DFT results

Compound, Case, Theory, Remark, Activation barrier from the separately adsorbed reactants [eV]
reaction Ir(chd)* + O* → Ir* + cyclo[CH(O)CHCH2CH2CHCH]* on Ir(211), "chd: 1,3-cyclohexadiene", RPBE//rev-vdW-DF2, "the barrier may be far too high, as the path may not begin at the reactant's lowest pose", 3.65